Calculated properties

Compound; Symmetry; Functional; Remark; Result
BaZnOS(010)/monoclinic Ga₂O₃(100) heterojunction; -; r²SCAN+rVV10 with HSE06 band edges; -; "valence offset (film less substrate) 1.16 eV; conduction offset (film less substrate) 0.371 eV"
BaB₂Se₆(001)/hexagonal MoTe₂(0001) heterojunction; -; r²SCAN+rVV10 with HSE06 band edges; -; "valence offset (film less substrate) -0.923 eV; conduction offset (film less substrate) 0.459 eV"
ScO2; C2/m; r²SCAN; -; "work of adhesion to Ag(001) by r2SCAN 0.33 J/m²; energy of the interface with Ag(001) by r2SCAN 1.69 J/m²; wetting ratio with Ag(001) by r2SCAN 0.16"
Fm-3m Al(111) on P-3m1 SrMg2Bi2(0001); -; r²SCAN+rVV10; this method failed a lab check: work of separation; work of separation 0.863 J/m²